First-principles data

* BaFCl (P4/nmm): PBE+D3 calculated smallest direct gap 5.869 eV
* SrCo₂Ge₂ (I4/mmm): RPBE calculated energy band gap 0.00 eV
* CaZrO₂Se (Amm2), lattice fixed to that of CaTiO₂Se: PBE calculated smallest direct gap 2.361 eV
* AlB₃N₄ (P-6m2): rev-vdW-DF2 calculated energy band gap 2.37 eV